Simulation summary

At the rVV10 level, SrPb₃O₄ (Pm) (remark: doubtful: the cell and its end members may not have kept one structure) shows an energy of mixing from PbO and SrO in the Pbcm structure of 14.77 meV/atom.

According to rVV10, SrPbO₂ (Pmc2₁) (remark: doubtful: the cell and its end members may not have kept one structure) has an energy of mixing from PbO and SrO in the Pbcm structure of 4.073 meV/atom.